Calculated properties

TiMgTeO₆ [P321] by NEVPT2 => d–d excitation energy to the ³T_2(F) state of nickel(II) 1.04 eV, Ni²⁺ ³A_2 → ³T_1(F) transition energy 1.77 eV, Ni²⁺ ³A_2 → ³T_1(P) transition energy 3.37 eV
V₂MgO₆ [P-31m] by NEVPT2 => d–d excitation energy to the ³T_2(F) state of nickel(II) 0.95 eV, Ni²⁺ ³A_2 → ³T_1(F) transition energy 1.61 eV, Ni²⁺ ³A_2 → ³T_1(P) transition energy 3.25 eV